Task: estimate the transition-state theory on r2SCAN+rVV10 (no better than guessing on published processes) result for the initial uptake of MoO2Br2 after the inhibitor aniline (100 Pa; a layer with a one-molecule gap in each cell wherever it stays) on bare TiN(100) versus amorphous SiO2 with 4.1 OH per nm² (precursor at 10 Pa) (remark: this method missed its lab check on sticking probabilities; first steps on ideal surfaces, not a film's selectivity; one patch of a glass that a learned potential made; the limits are for a further step that takes 1 s or no time; the slab has a lower form; this approach missed its lab check on selectivity; uptake on TiN(100) may be too high).
Answer: lower limit of the base-10 logarithm of the rate of uptake on TiN(100) relative to that on SiO2 at 250 °C 2.2, lower limit of the base-10 logarithm of the rate of uptake on TiN(100) relative to that on SiO2 at 400 °C 2.8, lower limit of the base-10 logarithm of the rate of uptake on TiN(100) relative to that on SiO2 at 550 °C 3.2, upper limit of log10 of the uptake rate on TiN(100) over that on SiO2 at 250 °C 4.6, upper limit of log10 of the uptake rate on TiN(100) over that on SiO2 at 400 °C 4.7 and upper limit of log10 of the uptake rate on TiN(100) over that on SiO2 at 550 °C 4.7